Formula	Symmetry	Theory	Result
TaWSe<sub>4</sub>	P-6m2	r2SCAN+rVV10	density of states at the Fermi level 0.26 per eV per atom
Ba<sub>2</sub>MgZnSb<sub>4</sub>	I-4m2	r2SCAN+rVV10	mean Bader atomic volume of barium 28.6 Å3; mean Bader atomic volume of magnesium 6.8 Å3; mean Bader atomic volume of zinc 19.1 Å3; mean Bader atomic volume of antimony 40.9 Å3